According to r2SCAN meta-GGA, the (1 0 0) face of tetragonal As2CaCoRu (space group I-4m2, no. 119) (7.9 Å film) has a density of states within about 0.2 eV of the Fermi energy of 0.601 states/eV per atom.
At the DFT (PBEsol) level, the (0001) face of trigonal Ca2RuZn6 (space group P-3m1, no. 164) (5.8 Å film) shows a density of states within about 0.2 eV of the Fermi energy of 0.597 states/eV per atom.
At the HSE06 hybrid DFT level, a (001)-oriented film of BaGeNi (about 8 Å thick (on the ordered crystal's own axes)) shows a density of states within about 0.2 eV of the Fermi energy of 0.435 states/eV per atom.
At the EV93 level, tetragonal CuRh3 (space group I4/mmm, no. 139) shows a density of states within about 0.2 eV of the Fermi energy of 1.545 states/eV per atom.
According to r2SCAN meta-GGA, a (110)-oriented film of GaNi2Zr (about 8 Å thick, with In for the outermost Ga) has a density of states within about 0.2 eV of the Fermi energy of 0.602 states/eV per atom.
According to HSE03, the (1 0 0) face of tetragonal InPd2Th2 (space group P4/mbm, no. 127) (11.7 Å film) has a density of states within about 0.2 eV of the Fermi energy of 0.740 states/eV per atom.
According to DFT (PBEsol), the (0 0 1) face of monoclinic Ag3Au2 (space group C2/m, no. 12) (13.6 Å film) has a density of states within about 0.2 eV of the Fermi energy of 0.271 states/eV per atom.
At the AM05 level, the (11-20) face of rhombohedral Ga2In2STe3 (space group R3m, no. 160) (8.3 Å film) shows a density of states within about 0.2 eV of the Fermi energy of 0.290 states/eV per atom.
According to SOGGA, the (1 1 0) face of tetragonal Al5Ni2Pt2Rh (space group P4/mmm, no. 123) (6.2 Å film) has a density of states within about 0.2 eV of the Fermi energy of 0.448 states/eV per atom.
According to HSE06 hybrid DFT, the (110) surface of Nb2VMo (space group F-43m) (6.7 Å film) has a density of states within about 0.2 eV of the Fermi energy of 0.882 states/eV per atom.
At the HSE06 hybrid DFT level, a (100)-oriented film of Ag12Au2In5 (about 13 Å thick (on the ordered crystal's own axes), with Sn for the outermost In) shows a density of states within about 0.2 eV of the Fermi energy of 0.286 states/eV per atom.
At the SCAN+rVV10 level, kotulskite (PdTe) (space group P63/mmc) shows a density of states within about 0.2 eV of the Fermi energy of 0.476 states/eV per atom and a ⟨v_F⟩ of 6.326 10⁵ m/s.
According to r2SCAN meta-GGA, the (10-10) face of hexagonal GeHf3Si2Ti3 (space group P-62m, no. 189) (6.0 Å film) has a density of states within about 0.2 eV of the Fermi energy of 1.310 states/eV per atom.
According to DFT-LDA, a two-dimensional structure of rhombohedral CoSe (space group R-3m, no. 166) (1 layer) has a density of states within about 0.2 eV of the Fermi energy of 0.905 states/eV per atom.
At the HSE12s level, the (10-10) face of trigonal La2Sr (space group P-3m1, no. 164) (16.4 Å film) shows a density of states within about 0.2 eV of the Fermi energy of 1.226 states/eV per atom.
According to DFT (PBEsol), the (10-10) face of hexagonal Ni2Sn (space group P6_3/mmc, no. 194) (11.0 Å film) has a density of states within about 0.2 eV of the Fermi energy of 0.716 states/eV per atom.
According to r2SCAN+D3(BJ), tetragonal MoPt4Rh4 (space group I4/mmm, no. 139) has a density of states within about 0.2 eV of the Fermi energy of 0.943 states/eV per atom.
At the HSE06 hybrid DFT level, the (1 1 0) face of tetragonal Ni2PdSc3 (space group P4/mmm, no. 123) (9.0 Å film) shows a density of states within about 0.2 eV of the Fermi energy of 0.450 states/eV per atom.
At the HSE06 hybrid DFT level, the (1 0 0) face of orthorhombic AsTaTe (space group Immm, no. 71) (3.6 Å film) shows a density of states within about 0.2 eV of the Fermi energy of 0.443 states/eV per atom.
At the r2SCAN meta-GGA level, the (11-20) face of rhombohedral As2In5N3 (space group R-3m, no. 166) (6.9 Å film) shows a density of states within about 0.2 eV of the Fermi energy of 0.235 states/eV per atom.
According to r2SCAN meta-GGA, the (1 0 0) face of tetragonal InIr2Zr (space group I4/mmm, no. 139) (8.6 Å film) has a density of states within about 0.2 eV of the Fermi energy of 0.450 states/eV per atom.
At the DFT-LDA level, the (0001) surface of RhPd3As8 (space group R-3) (3.5 Å film) shows a density of states within about 0.2 eV of the Fermi energy of 0.437 states/eV per atom.
According to HSE06 hybrid DFT, the (001) surface of Co2Cu2Al (space group I4/mmm) (14.2 Å film) has a density of states within about 0.2 eV of the Fermi energy of 0.246 states/eV per atom, a spin polarisation near the Fermi level of -1.99 % and a largest atomic spin magnetic moment of 1.685 μB.
At the DFT (PBEsol) level, the (1 0 0) face of tetragonal NTaW (space group P4/nmm, no. 129) (4.6 Å film) shows a density of states within about 0.2 eV of the Fermi energy of 0.652 states/eV per atom.